First-principles data

Task: estimate the DFT (r2SCAN) result for SrCa2Zn2 (space group Cmmm).
Answer: V_zz(Sr) -2.32 ×10²¹ V/m², EFG asymmetry (Sr) 0.41, magnitude of C_Q(Sr) 17.1 MHz, highest Sr NQR frequency 2.81 MHz, V_zz(Ca) 1.38 ×10²¹ V/m² and EFG asymmetry (Ca) 0.08